Computed values

CuPSe2 in P21/c was studied in DD-RSH-CAM with spin-orbit coupling, where its calculated band gap equals 1.16 eV.